{"formula": "LiZn2InTe4", "sg": "Pmn21", "case": "Na on Zn's site", "xc": "the study of a defect (r2SCAN, against HSE06's band edges, with one trapped carrier's self-interaction removed)", "E_form (mid-gap Fermi level, growth conditions favoring the defect) [eV]": 0.33}
{"formula": "orthorhombic Be2SeS", "sg": "Pna21, no. 33", "case": "P_S defect", "xc": "the study of a defect (r2SCAN, against HSE06's band edges, with one trapped carrier's self-interaction removed)", "E_form (mid-gap Fermi level, growth conditions favoring the defect) [eV]": 0.29}
{"formula": "α-Ga2O3", "case": "Vac_Ga defect", "xc": "the study of a defect (r2SCAN+rVV10, against HSE06's band edges, with one trapped carrier's self-interaction removed)", "E_form (mid-gap Fermi level, growth conditions favoring the defect) [eV]": 4.57}
{"formula": "B3AsP2", "sg": "Cc", "case": "interstitial H", "xc": "the study of a defect (r2SCAN, against HSE06's band edges)", "E_form (mid-gap Fermi level, growth conditions favoring the defect) [eV]": 3.07}